Formula & Symmetry & Case & Method & Remark & Result & experiment \\
\hline
D022 VPt3 & I4/mmm & - & HISS & - & D(E) averaged from about 0.4 eV below to about 0.4 eV above EF 0.481 states/eV per atom; spin polarization P close to the Fermi level 43.69 %; maximum local spin moment 2.066 μB & VPt3 (phase not stated): ordered moment 1 μB (for V, 1.7 K, atomically ordered) \\
MoTi4V & #38 & - & PET-OMat-S (machine-learned potential) & - & mean atomic volume 16.2 Å^3/atom & - \\
GaLa2Sb4 & #115 & neutral boron interstitial defect (B_i), 28-atom supercell, elemental reference states & mBEEF & doubtful: it includes the strain energy of another functional's geometry & defect formation enthalpy ΔHf 2.62 eV & - \\
rhombohedral BiFeO3 & R3c & Lu substituting for Bi, 1 in 8 & r²SCAN & - & ΔE_sub -5.99 eV & - \\
C3Ta2W & #139 & - & HSE & doubtful: it includes the strain energy of another functional's geometry & formation enthalpy -0.39 eV/atom & - \\
C14 TaCo2 & P63/mmc & Sn substituting for Co (site 2 of 2), 1 in 24 & HSE & doubtful: it includes the strain energy of another functional's geometry & ΔE_sub -0.44 eV & - \\
stannite-type Cu2GeTe4Zn & - & substitutional cobalt on the copper site (Co_Cu), 1-in-8 replacement & revPBE0 & doubtful: the moment doesn't fit the electron count, so bands are partly filled on this k-mesh & calculated largest gap near EF 0.372 eV; calculated energy of the lowest unoccupied state relative to the highest occupied state 0.000 eV; total magnetic moment per cell 2.75 μB; maximum local spin moment 2.509 μB & - \\
InNb15 & #221 & neutral vacant niobium site (Va_Nb) (site 4 of 4), 32-site supercell & optB88-vdW & - & D(E) averaged from about 0.4 eV below to about 0.4 eV above EF 1.123 states/eV per atom & - \\